## strontium vanadium oxide Sr$_{4}$V$_{4}$O$_{11}$ in #6
HSE results
magnitude of the largest V magnetic moment within atomic spheres: 1.40 Bohr magnetons

## strontium calcium manganese oxide SrCa$_{3}$Mn$_{4}$O$_{12}$ in #6
HSE results
magnitude of the largest Mn magnetic moment within atomic spheres: 2.56 Bohr magnetons